Crystal; Case; Theory; Remark; Activation energy for molecular desorption from the Arrhenius equation at 250 °C [eV]; log10 k_des (k_des in s⁻¹) for desorption of the intact molecule at 150 °C; log10 k_des (k_des in s⁻¹) for desorption of the intact molecule at 250 °C; log10 k_des (k_des in s⁻¹) for desorption of the intact molecule at 350 °C
amorphous SiO2 with 4.1 OH per nm²; "dimethylbis(methylcyclopentadienyl)hafnium adsorbed on a full inhibitor layer of acetic acid (bound by AcOH + OH* → C2H3O2* + H2O; 3.4 per nm²), 1.45 nm² cell"; transition-state theory on optB88-vdW//r²SCAN+rVV10; "not checked against measurements; one patch of a glass that a learned potential made; the slab has a lower form; with estimated vibrations"; 1.02; 6.2; 8.5; 10.1